Relaxed structures from a DFT study of the reaction CCHC* → CHC* + C* on Ir(211) precovered with 5.5 O per nm²

They can include metastable forms and reference structures, such as a clean host or a free molecule. Learned potentials proposed many of the starting structures, and made any amorphous part.

A slab (Ir72O6), relaxed in rev-vdW-DF2 with the first 36 atoms held:
78
Lattice="10.5678 0 0 -2.1136 10.3543 0 0 0 25" pbc="T T F"
Ir 9.511 0.863 6
Ir 7.397 2.589 6
Ir 5.284 4.314 6
Ir 3.17 6.04 6
Ir 1.057 7.766 6
Ir -1.057 9.492 6
Ir 3.523 0 6.788
Ir 1.409 1.726 6.788
Ir -0.705 3.451 6.788
Ir 7.75 5.177 6.788
Ir 5.636 6.903 6.788
Ir 3.523 8.629 6.788
Ir 5.988 0.863 7.575
Ir 3.875 2.589 7.575
Ir 1.761 4.314 7.575
Ir -0.352 6.04 7.575
Ir 8.102 7.766 7.575
Ir 5.988 9.492 7.575
Ir 0 0 8.363
Ir 8.454 1.726 8.363
Ir 6.341 3.451 8.363
Ir 4.227 5.177 8.363
Ir 2.114 6.903 8.363
Ir 0 8.629 8.363
Ir 2.466 0.863 9.151
Ir 0.352 2.589 9.151
Ir 8.806 4.314 9.151
Ir 6.693 6.04 9.151
Ir 4.579 7.766 9.151
Ir 2.466 9.492 9.151
Ir 7.045 0 9.938
Ir 4.932 1.726 9.938
Ir 2.818 3.451 9.938
Ir 0.705 5.177 9.938
Ir -1.409 6.903 9.938
Ir 7.045 8.629 9.938
Ir 9.486 0.843 10.712
Ir 7.387 2.57 10.728
Ir 5.272 4.295 10.702
Ir 3.161 6.029 10.714
Ir 1.048 7.751 10.706
Ir -1.073 9.476 10.701
Ir 9.859 3.443 11.434
Ir 1.394 1.702 11.498
Ir 7.753 5.163 11.463
Ir 5.621 6.883 11.468
Ir 3.497 8.619 11.491
Ir 1.398 10.333 11.478
Ir 5.997 0.871 12.252
Ir 3.888 2.609 12.278
Ir 1.753 4.331 12.278
Ir -0.367 6.03 12.293
Ir 8.118 7.768 12.277
Ir 6 9.517 12.307
Ir 6.301 3.471 13.141
Ir 4.243 5.179 13.104
Ir 2.126 6.908 13.111
Ir -0.027 8.615 13.072
Ir -2.083 10.339 13.081
Ir 8.455 1.723 13.175
Ir 2.459 0.905 13.846
Ir 0.346 2.554 13.804
Ir 8.773 4.297 13.8
Ir 6.689 5.998 13.761
Ir 4.589 7.797 13.779
Ir 2.414 9.428 13.85
Ir 4.856 1.835 14.605
Ir 2.807 3.459 14.587
Ir 6.974 8.579 14.581
Ir 4.994 10.225 14.631
Ir 0.729 5.301 14.663
Ir -1.364 6.87 14.657
O 9.178 2.628 14.903
O 3.646 0.162 15.318
O 6.303 1.164 15.719
O 2.078 4.527 15.93
O 8.199 8.076 15.9
O -0.218 6.229 16.074
